[r2SCAN+rVV10//rev-vdW-DF2] reaction Mo((CH3)3CN)(N(CH3)2)2* → Mo(N(CH3)2)2* + (CH3)3CN* on Mo(110) (remark: the same calculation in rev-vdW-DF2 missed its lab check; the saddle has no imaginary mode on a rigid slab): E_a from the adsorbed reactant = 0.69 eV
[rev-vdW-DF2] decomposition of adsorbed CCHCH(C)O to adsorbed CCHCHO and adsorbed atomic carbon on the Ru(0001) surface (remark: this method missed its lab check): E_a from the adsorbed reactant = 0.70 eV